Calculated properties

Calculations on Bi substituting for Te in Pt2Se3Te (P2/m) (1 in 4) with MS-PBEl (remark: doubtful: it includes the strain energy of another functional's geometry) yield a ΔE_sub of 0.33 eV.
Calculations on Mg substituting for Sb (5-fold site) in a sheet of InSb2S4F (1 in 8) with DFT (PBEsol) yield a ΔE_sub of -1.28 eV.
With DFT (PBEsol), we obtain for Zn on the Pd site (Zn_Pd) in tetragonal SrPdAgGe₂ (I4̄m2) (substitution level 1/5) a ΔE_sub of 0.60 eV.
With vdW-DF-cx, we obtain for Sn substituting for Si in LaScRhSi2 (I-4m2) (1 in 10) (remark: doubtful: it includes the strain energy of another functional's geometry) a ΔE_sub of 0.64 eV.